Formula  Symmetry  Case  Theory  Remark  Mean outward relaxation of the nearest neighbours around the defect [Å]  Displacement d_max of the most displaced host atom [Å]
Ba4GeSi  R-3m  neutral vacant Ba site (Va(Ba)) (next to 3 Ge and 1 Si), cell size N_atoms = 24  r²SCAN  -  0.134  0.315
AuCs3O  P6_3/mmc  neutral vacant Cs site (Va(Cs)), cell size N_atoms = 30  r²SCAN  -  0.257  0.406
GeSi2Sn  P3m1  neutral vacant Sn site (Va(Sn)) (next to 4 Si), cell size N_atoms = 36  r²SCAN  -  -0.678  0.727
MgZn5O6  C2/m  neutral Mg-on-Zn antisite (site 3 of 3), 36-atom cell  HSE  -  -0.022  0.027
Y6ZnTe2  P-62m  neutral Y vacancy (11-fold site), 27-atom cell  r²SCAN  -  -0.057  0.565
IrNi3Si2  Pmc2_1  neutral vacant Ir site (Va(Ir)), cell size N_atoms = 24  r²SCAN  -  -0.031  0.128
CuGaSe4Sn  I-4  neutral Cu antisite on the Ga site (Cu(Ga)), cell size N_atoms = 35  r²SCAN  -  -0.036  0.067
HfN3Ti2  P-1  neutral Hf antisite on the Ti site (Hf(Ti)) (site 2 of 2), cell size N_atoms = 24  r²SCAN  -  0.031  0.064
Cd2SeTe2Zn  I-4m2  neutral Te antisite on the Se site (Te(Se)), cell size N_atoms = 30  r²SCAN  -  0.139  0.140
Ca2Pt3CuGa4  P-4m2  neutral Ga-on-Pt antisite (4-fold site), 30-atom cell  r²SCAN  -  0.036  0.085
FeGaMn  I4mm  neutral Fe antisite on the Mn site (Fe(Mn)), cell size N_atoms = 27  GGA-PBEsol  doubtful  0.003  0.021
AsLa4Te3  R-3m  neutral vacant La site (Va(La)) (next to 3 As and 3 Te), cell size N_atoms = 32  r²SCAN  -  0.041  0.104
Pb3S5Zn2  Cm  neutral vacant Pb site (Va(Pb)) (site 3 of 3), cell size N_atoms = 30  r²SCAN  -  0.180  0.228
MnO4Pd  C2/m  neutral vacant O site (Va(O)) (next to 2 Mn and 1 Pd), cell size N_atoms = 36  r²SCAN+rVV10  not the ground state  0.024  0.117
CuGaHg2Te4  I-4  neutral vacant Te site (Va(Te)), cell size N_atoms = 32  r²SCAN  -  -0.097  1.709
Ag5Au7  C2/m  neutral vacant Ag site (Va(Ag)) (next to 4 Ag and 8 Au), cell size N_atoms = 36  r²SCAN  -  -0.045  0.082